{"compound": "ordered Si0.5Ge0.5C", "space_group": "P-4m2", "method": "PBEsol", "remark": "doubtful: two programs disagree under PBEsol", "directionally averaged lattice thermal conductivity at 300 K without isotope scattering [W/m-K]": 348.1}
{"compound": "Mg2ZnC3N6", "space_group": "C2/m", "method": "r2SCAN", "remark": "doubtful: two programs disagree under PBEsol", "directionally averaged lattice thermal conductivity at 300 K without isotope scattering [W/m-K]": 7.451}
{"compound": "Ga4AlAsBi4", "space_group": "R3m", "method": "r2SCAN", "remark": "doubtful; metallic, and in good metals electrons carry most of the heat; the lattice part leaves out scattering by electrons, so may be too high", "directionally averaged lattice thermal conductivity at 300 K without isotope scattering [W/m-K]": 8.333}
{"compound": "zinc-blende ZnS", "space_group": "F-43m", "method": "PBEsol", "directionally averaged lattice thermal conductivity at 300 K without isotope scattering [W/m-K]": 47.98}
{"compound": "HgZnS2", "space_group": "Pmn21", "method": "r2SCAN", "remark": "doubtful: two programs disagree under PBEsol", "directionally averaged lattice thermal conductivity at 300 K without isotope scattering [W/m-K]": 1.572}
{"compound": "PbGe", "space_group": "Imm2", "method": "r2SCAN", "remark": "doubtful; metallic, and in good metals electrons carry most of the heat; the lattice part leaves out scattering by electrons, so may be too high", "directionally averaged lattice thermal conductivity at 300 K without isotope scattering [W/m-K]": 6.132}